| crystal | symmetry | system | functional | remark | result |
|---|---|---|---|---|---|
| bixbyite In2O3 | Ia-3 | F on O's site next to Ga on In's site | PBE0 | - | complex binding energy (F_O^• + Ga_In^× → (F_O–Ga_In)^•, positive means attraction) 0.18 eV |
| Si | - | (Sb_Si–Cl_i) defect complex | HSE06 hybrid DFT | - | complex binding energy (Sb_Si^• + Cl_i^× + e⁻ → (Sb_Si–Cl_i)^×, positive means attraction) 0.49 eV |
| monoclinic HfO2 | P2_1/c, no. 14 | (Zr_Hf–V_Hf) defect complex | HSE06 hybrid DFT | Zr_Hf–v_Hf(-4) may not be converged; v_Hf(-4) may not be converged | complex binding energy (Zr_Hf^× + V_Hf′′′′ → (Zr_Hf–V_Hf)′′′′, positive means attraction) 0.09 eV |
| monoclinic Ga2O3 | - | (Hf_Ga–Si_Ga) defect complex | r2SCAN meta-GGA | - | complex binding energy (Hf_Ga^• + Si_Ga^• → (Hf_Ga–Si_Ga)^••, positive means attraction) -0.23 eV |
| GaAs | - | (C_As–In_Ga) defect complex | HSE06 hybrid DFT | - | complex binding energy (Fermi level at the valence band maximum, positive means attraction) 0.11 eV; complex binding energy (Fermi level in the middle of the gap, positive means attraction) 0.11 eV; complex binding energy (Fermi level at the conduction band minimum, positive means attraction) 0.11 eV; complex binding energy (neutral defects, positive means attraction) 0.11 eV |
| zinc-blende ZnSe | F-43m | vacancy of Zn next to a vacancy of Zn | HSE06 hybrid DFT | v_Zn–v_Zn can rearrange into a lower defect | complex binding energy (Fermi level in the middle of the gap, positive means attraction) -0.37 eV; complex binding energy (Fermi level at the conduction band minimum, positive means attraction) -1.75 eV |
| hafnon (HfSiO4) | - | (Al_Si–Al_Si) defect complex | PBE0 | - | complex binding energy (Al_Si^× + Al_Si^× → (Al_Si–Al_Si)^×, positive means attraction) 0.85 eV; complex binding energy (Al_Si′ + Al_Si′ → (Al_Si–Al_Si)′′, positive means attraction) -0.25 eV |
| 4H-SiC | P6_3mc, no. 186 | (O_C–S_C) defect complex | HSE06 hybrid DFT | O_C–S_C(+4) may not be converged | complex binding energy (O_C^•• + S_C^•• → (O_C–S_C)^••••, positive means attraction) -1.71 eV |